Computed values

According to r2SCAN+rVV10, the (11-20) surface of Pd2BiSb (space group P-6m2) (6.3 Å film) has a work function of 4.5 eV.